1. Cu6Sn5 [C2/c], +3% biaxial strain in the (001) plane, other dimensions held: r2SCAN mean distance to the nearest neighbour 2.639 Å, shortest distance from Cu to its first shell of neighbours 2.578 Å, longest distance from Cu to its first shell of neighbours 2.927 Å
2. Y2PtPdBi2 [R3m], applied [11-20]–[1-100] shear of +2.25%: PBEsol mean distance to the nearest neighbour 2.854 Å, shortest distance from Y to its first shell of neighbours 2.850 Å, longest distance from Y to its first shell of neighbours 2.896 Å
3. W2Se3S, sheet, -1% biaxial strain in its plane: PBE mean distance to the nearest neighbour 2.475 Å, height between the outermost atoms 3.466 Å, shortest distance from W to its first shell of neighbours 2.408 Å, longest distance from W to its first shell of neighbours 2.548 Å
4. PtPdGeSi [Pmc2_1], in the PtNiGeSi lattice: PBEsol mean distance to the nearest neighbour 2.393 Å, mean distance from the Pd site to its 10 nearest neighbours 2.597 Å
5. SnPtS2Se2 [P3m1], +1.12% shear strain between [11-20] and [0001]: PBE+D3(BJ) mean distance to the nearest neighbour 2.543 Å, shortest distance from S to its first shell of neighbours 2.436 Å, longest distance from S to its first shell of neighbours 2.612 Å
6. AlBN2 [P3m1], ε = -3% along [11-20], all other strain components zero: PBEsol mean distance to the nearest neighbour 1.624 Å, shortest distance from N to its first shell of neighbours 1.512 Å, longest distance from N to its first shell of neighbours 1.885 Å
7. AlBNAs [P-6m2], on the lattice of AlBNP: PBE+D3(BJ) mean distance to the nearest neighbour 1.826 Å, mean distance from the As site to its 3 nearest neighbours 1.826 Å
8. TiWSi4 [Amm2], +2% uniaxial strain along [100], other dimensions held: PBEsol mean distance to the nearest neighbour 2.575 Å, shortest distance from Ti to its first shell of neighbours 2.640 Å, longest distance from Ti to its first shell of neighbours 2.697 Å
9. RuVO4 [Cmmm], ε_biax = +3% in the (001) plane, all other strains zero: PBEsol mean distance to the nearest neighbour 1.942 Å, shortest distance from V to its first shell of neighbours 1.915 Å, longest distance from V to its first shell of neighbours 1.951 Å
10. NiIn [P3m1], in the AgIn lattice: PBE mean distance to the nearest neighbour 2.549 Å, mean distance from the Ni site to its 12 nearest neighbours 2.868 Å
11. LaYNb2O8 [C2], +1.12% shear strain between [001] and [010]: PBE mean distance to the nearest neighbour 1.970 Å, shortest distance from Nb to its first shell of neighbours 1.858 Å, longest distance from Nb to its first shell of neighbours 1.912 Å
12. GeSe (germanium selenide), freestanding sheet, uniaxially strained by +3% along a shortest lattice vector, transverse dimensions unchanged: PBEsol mean distance to the nearest neighbour 2.497 Å, height between the outermost atoms 2.625 Å, shortest distance from Se to its first shell of neighbours 2.497 Å, longest distance from Se to its first shell of neighbours 2.698 Å
13. Pt3NiSi4 [Pm], ε_biax = +2% in the (001) plane, all other strains zero: PBE mean distance to the nearest neighbour 2.407 Å, shortest distance from Si to its first shell of neighbours 2.380 Å, longest distance from Si to its first shell of neighbours 2.819 Å
14. BiSbTe3, sheet, +1.6% biaxial strain in its plane: PBEsol mean distance to the nearest neighbour 3.054 Å, height between the outermost atoms 7.307 Å, shortest distance from Bi to its first shell of neighbours 3.050 Å, longest distance from Bi to its first shell of neighbours 3.234 Å
15. YAg2 [I4/mmm], +2.25% shear strain between [110] and [001]: PBE mean distance to the nearest neighbour 3.013 Å, shortest distance from Y to its first shell of neighbours 3.060 Å, longest distance from Y to its first shell of neighbours 3.102 Å
16. Ge3Si3N8 [Cc], applied [010]–[001] shear of +3%: PBEsol mean distance to the nearest neighbour 1.769 Å, shortest distance from Si to its first shell of neighbours 1.737 Å, longest distance from Si to its first shell of neighbours 1.789 Å